First-principles data

Cl substituting for Co at the coincidence interface of Si-terminated CoSi2(111) with N-terminated WC-type TaN(0001), one solute atom per 0.86 nm², matched at 7:12 surface cells, rotated by 10.9°, TaN strained by -2.2% and -2.2% by RPBE (remark: not checked against measurements; an idealized interface, with no sites tried inside the TaN; a lower structure may exist; the clean interface may be only metastable) -> minimum segregation energy over all sites, relative to a substitutional site in bulk CoSi<sub>2</sub> (negative if bound) -1.48 eV
C (Si site) at the Si-term. CoSi<sub>2</sub>(111)/Si-term. 3C-SiC(111) coincidence interface, one solute atom per 1.10 nm², matched at 9:13 surface cells, rotated by 13.9°, SiC strained by 1.5% and 1.5% by PBEsol (remark: not checked against measurements; an idealized interface, with no sites tried inside the SiC) -> minimum segregation energy over all sites, relative to a substitutional site in bulk CoSi<sub>2</sub> (negative if bound) -1.49 eV
S_Co at the Σ3 (112)[1-10] STGB in fluorite-structured CoSi<sub>2</sub>, one solute atom per 1.04 nm² by r2SCAN (remark: not checked against measurements) -> minimum segregation energy over all sites, relative to a substitutional site in bulk CoSi<sub>2</sub> (negative if bound) -0.54 eV
S substituting for Si at the coincidence interface of Si-terminated CoSi2(111) with N-terminated wurtzite AlN(000-1), substituting for Si 2.4 Å from the interface plane, one solute atom per 1.10 nm², matched at 9:13 surface cells, rotated by 13.9°, AlN strained by 0.7% and 0.7% by r2SCAN (remark: not checked against measurements; an idealized interface, with no sites tried inside the AlN) -> bulk-to-segregation-site energy difference for the solute, substitutional in bulk CoSi<sub>2</sub> as reference (negative = exothermic segregation) -0.32 eV
Si substituting for Co at the coincidence interface of Si-terminated CoSi2(111) with β-Si3N4(0001), one antisite atom per 0.49 nm², matched at 4:1 surface cells, rotated by 0°, Si3N4 strained by -1.2% and -1.2% by RPBE (remark: not checked against measurements; an idealized interface, with no sites tried inside the Si3N4) -> minimum segregation energy over all sites, relative to a substitutional site in bulk CoSi<sub>2</sub> (negative if bound) -0.80 eV
Al substituting for Co at the coincidence interface of Si-terminated CoSi2(111) with Ru(0001), substituting for Co 1.4 Å from the interface plane, one solute atom per 0.86 nm², matched at 7:13 surface cells, rotated by 5.2°, Ru strained by 2% and 2% by r2SCAN (remark: not checked against measurements; an idealized interface, with no sites tried inside the Ru) -> bulk-to-segregation-site energy difference for the solute, substitutional in bulk CoSi<sub>2</sub> as reference (negative = exothermic segregation) -0.64 eV
Co substituting for Si at the coincidence interface of Si-terminated CoSi2(111) with bcc Ta(110), substituting on the most compressed Si site, one antisite atom per 1.22 nm², matched at 5:8 surface cells, rotated by 24.7°, Ta strained by 0.5% and -1.5% by r2SCAN (remark: not checked against measurements; an idealized interface, with no sites tried inside the Ta; the antisite atom relaxes over 1 Å off that site) -> bulk-to-segregation-site energy difference for the solute, substitutional in bulk CoSi<sub>2</sub> as reference (negative = exothermic segregation) 0.20 eV
Al substituting for Co at the coincidence interface of Si-terminated CoSi2(111) with Ti(0001), one solute atom per 0.86 nm², matched at 7:12 surface cells, rotated by 10.9°, Ti strained by -2.2% and -2.2% by RPBE (remark: not checked against measurements; an idealized interface, with no sites tried inside the Ti; the partner has distorted; the interface was relaxed in a higher electronic state) -> minimum segregation energy over all sites, relative to a substitutional site in bulk CoSi<sub>2</sub> (negative if bound) -0.50 eV
Cl substituting for Si at the coincidence interface of Si-terminated CoSi2(111) with two sheets of graphene, substituting on the most compressed Si site, one solute atom per 1.10 nm², matched at 3:7 surface cells, rotated by 10.9°, graphene strained by 0.1% and 0.1% by r²SCAN+rVV10 (remark: not checked against measurements; an idealized interface, with no sites tried inside the graphene) -> bulk-to-segregation-site energy difference for the solute, substitutional in bulk CoSi<sub>2</sub> as reference (negative = exothermic segregation) -0.35 eV